Calculated properties

Calculations on Ge2ZrSnO6 (R3m) (at 9 GPa) with HSE06@PBE yield a calculated energy gap of 3.82 eV.
Calculations on BaBiS2F (P4/nmm) with PET-MAD-S 1.6+D3(BJ) (machine-learned potential) (remark: without LO-TO splitting) yield an ω_max(Γ) of 377 1/cm.